Ba1 Bi4 Mg2 Sr1(100) surface (I4mm), 9.3 Å film
functional: DFT (r2SCAN)
remark: doubtful
work function Φ: 3.6 eV

C1 Cr1 N1 Ti1(100) surface (P4mm), 10.3 Å film
functional: DFT (PBEsol)
work function Φ: 4.2 eV

Fe5 Sc1 Ta4(110) surface (P4/mmm), 8.6 Å film
functional: DFT (PBEsol)
net magnetic moment μ: 0.0 μ_B/atom

LiBaAs (P-6m2), Y substituting for Ba, 1 in 8
functional: PET-OMat-S (machine-learned potential)
energy of substitution: 0.5 eV